## (110)-oriented chalcopyrite copper aluminum diselenide surface
DFT-r2SCAN results
γ_surf: 0.47 J/m2

## Pt2Si (P-62m)
G₀W₀@r²SCAN results
excited-electron lifetime at 2 eV from one-shot GW: 21.7 fs
G₀W₀ IMFP for 2 eV electrons: 14.1 nm
G₀W₀ IMFP for 5 eV electrons: 2.4 nm
G0W0 quasiparticle lifetime of holes 2 eV below the Fermi level: 14.4 fs
G0W0 hole inelastic mean free path at 2 eV: 2.1 nm

## GeSeS (Pmm2)
r²SCAN+rVV10 results
ΔEf: -0.30 eV per atom

## MgCuSn (F-43m)
DFT-r2SCAN results
reflectivity difference ΔR between polarisations at λ = 633 nm: 0 points
a* − b*: 54

## cobalt antimony sulfide (Pbca), temperature: 900, bands: hse06, carriers: electrons, doping: 19
strained cells' levels (r²SCAN, without spin-orbit coupling) results
electron deformation potential: 2.2 eV

## bixbyite indium oxide
MPB, on r²SCAN with the gap of HSE06 results
lower wavelength bound of a waveguide's anomalous-dispersion regime: 763 nm

## In₃Ga₄ (Pbcm)
DFT-r2SCAN results
net magnetization: 0.00 μB per atom

## CaPo (Fm-3m)
DFT-PBEsol results
bulk modulus K: 36 GPa

## Tm₁₀Zr₄O₂₃ (Amm2)
r²SCAN0 results
static εr: 10.2

## Cs₂Pt₃Se₄ (Fmmm)
r²SCAN+rVV10 results
phononic thermal conductivity κph parallel to the crystallographic a axis at 300 K from the BTE at the r2SCAN level: 2.89 W m-1 K-1
b-axis κl at T = 300 K obtained by solving the BTE with the r²SCAN functional: 2.62 W m-1 K-1
κL along c at 300 K (r2SCAN-BTE): 0.48 W m-1 K-1
phonon mean free path at 50% cumulative lattice thermal conductivity at 300 K (BTE, r2SCAN): 16.7 nm
isotopically pure average lattice thermal conductivity at 300 K (r2SCAN, BTE): 2.03 W m-1 K-1
proportion of heat-carrying phonon scattering due to four-phonon interactions in an r2SCAN BTE calculation at 300 K: 15.3 %

## CaZnGaSi5As2 (P-3m1)
DFT-HSE06 results
calculated minimum direct band gap: 1.45 eV

## V₃CoBe₃B₂ (P-62m)
DFT-r2SCAN results
electron-phonon resistivity at 300 K: 65.0 micro-ohm cm

## Mg₄Cu₂₀CdZn₁₅ (R-3m)
r²SCAN, from the optical spectrum results
intraband plasma frequency: 8.07 eV

## AgScS₂ (R-3m), temperature: 300
Boltzmann equation in r²SCAN results
mean relative phonon linewidth at 300 K (BTE, r2SCAN): 29.57 %

## CdZnAs4 (Pc), (001) surface
r²SCAN+rVV10 results
γ_surf: 0.52 J/m2

## LiNbO3-type zinc metatitanate
QSGW results
calculated electronic band gap: 5.80 eV
measured: ZnTiO3 (R-3): band gap 3.1 eV